Os12W2CrNb [No. 156]; SG4; volume per atom 14.2 Å^3/atom
Zn2Cu3NiSe8 [Imm2]; PBEsol; volume per atom 19.1 Å^3/atom
Al2S3 [No. 12]; LDA; volume per atom 18.4 Å^3/atom
In4MgSr5 [No. 123]; r2SCAN; volume per atom 34.0 Å^3/atom